DFT results

Task: estimate the PBEsol on r2SCAN+rVV10 geometries result for a free-standing (011) film of 8 cation layers cut from polar orthorhombic (Pca21) ZrO2 (polar axis c, with 3 × (O replaced by 2 F) on each face per 38 Å² cell) (remark: not checked against measurements; includes the effect of the field from its faces' net charge).
Answer: slab excess energy over the bulk crystal and isolated HF and H2O at 0 K, divided by the combined area of both faces -0.607 J/m^2 and excess energy over the bulk monoclinic (P21/c) polymorph and free HF and H2O molecules at 0 K -126.8 meV per cation

Task: estimate the scalar-relativistic PBE0 result for a pair of neutral K and Os atoms in vacuum (lowest electronic state found, head-on collision, vs. center-of-mass energy) (remark: not checked against measurements).
Answer: minimum interatomic separation R_min in a collision at 300 eV 0.843 Å, minimum interatomic separation R_min in a collision at 1000 eV 0.612 Å and minimum interatomic separation R_min in a collision at 3000 eV 0.4338 Å

Q: What does r2SCAN + Landauer transport give for Mn substituting for Cu at the (211) twin boundary in θ-CuAl2 (1.36 solute atoms per nm²) (remark: this method missed its lab check on pure metals' clean boundaries; may include another fault beside the boundary; what a magnetic solute adds depends strongly on the functional; the functionals differ on the solute's moment; may not be converged)?
A: The solute-induced increase in specific grain boundary resistance is 0.083 fΩ m², the area-specific resistance is 0.997 fΩ m², the mean reflection coefficient for electrons is 48.7 % and the specific Landauer conductance (per unit area) is 0.4882 ×10¹⁵ S/m².

Task: estimate the r2SCAN on r2SCAN+rVV10 geometries result for one triplet O2 molecule in organosilicate glass (SiCOH) with one methyl group to each Si (modelled as Si22C22O33H66) (at one cell's lowest site, centred 2.45 Å from the nearest atom of the undisturbed glass, closest contact O to H 2.72 Å) (remark: not checked against measurements; the glass is a bond-switching model; the search can miss sites where the gas takes an electron or reacts).
Answer: binding energy of the dissolved species in the host (free gas as zero, negative if bound) -0.07 eV